compound  space group  case  theory  remark  EA [eV]
CaMg5As4  P-3m1  (11-20) surface, 4.3 Å film  PBEsol+D3(BJ)  -  3.45
LaInO3 (lanthanum indate)  P2_1/m  (010) slab, 6.1 Å film  HISS+SOC  -  1.93
InGaAlP3(010)  Cc  11.9 Å film  HSE06  -  3.81
Li2ZrO3  Cmmm  (100) surface, 4.2 Å film  PBEsol  -  1.41
ordered Hg0.25Zn0.75S0.25Te0.75(010)  Amm2  8.5 Å film  HISS  -  4.59
Ba2SnTe3(001)  C2/c  4.5 Å film  r2SCAN  -  2.96
Cu2CdSiS4  I-42m  (100) surface, 10.8 Å film  LDA  -  5.06
Fr2Te3  Cmc21  (110) surface, 13.9 Å film  r2SCAN+D4  -  3.00
Ga5P4Sb  I-4  (100) surface, 8.8 Å film  r2SCAN  -  3.65
Cs2AgAuCl6(100)  I4/mmm  3.6 Å film  PBEsol  -  4.93
Sr2Nb2O7 (strontium pyroniobate)  C2/m  (110) slab, 11.2 Å film  HSE03  -  1.57
LaScNiP2  P63mc  (10-10) surface, 3.5 Å film  PBEsol  -  2.70
In4GaAs4Sb  Cm  (010) surface, 4.3 Å film  HISS  -  3.41
zircon-type LuCrO4(110)  -  4.9 Å film  HSE06  -  4.66
stetindite (cerium(IV) silicate)  -  (110) slab, 4.9 Å film  mTASK  -  5.24
HfSnS4  -  P-on-S substitution (next to 1 Hf and 2 Sn) in a sheet, 6.25% P  TASK  doubtful  5.83
MgCuAs(11-20)  P3m1  6.2 Å film  HSE03  -  4.14
NaMoF6(001)  Fm-3m  4.2 Å film  HSE03  doubtful: this k-mesh is coarse for a metal  5.01
InSbSe3  P3m1  sheet, 2 layers  HSE06+D3  doubtful  4.32
Ra2AsI(11-20)  R-3m  7.4 Å film  r2SCAN  -  2.31
Pb4SnS2Se3(11-20)  R-3m  8.5 Å film  PBEsol  -  3.61
Ga6P2As3Sb(010)  Cm  17.9 Å film  HSE06  -  3.63
SrZnAsF  -  film with its surfaces parallel to the (100) planes, about 8 Å thick  AM05  -  1.95
Sn2S3 (tin sesquisulfide)  -  neutral S vacancy (4-fold site) in a sheet, 30-atom cell  HSE06  -  4.46
CsRbHCl(11-20)  R3m  6.8 Å film  PBEsol  -  0.91
Bi2Se2Te  -  S-on-Se substitution (6-fold site) in a sheet, 1 in 14  HSE06  doubtful  4.42
TiP2O6F2  P-3m1  sheet, 1 layer  rVV10  -  5.64
BaCaBiBr(10-11)  R-3m  4.5 Å film  HSE06  -  2.56
RbCl2(100)  I4/mmm  6.7 Å film  r2SCAN+SOC  -  3.35
TaTe4I  P-1  2D sheet, 1 layer  TASK  -  4.32
At2Br  C2  2D sheet, 4 layers  r2SCAN+rVV10  -  5.12
CrS2 (chromium disulfide)  R3m  2D sheet, 4 layers  LDA  doubtful  5.20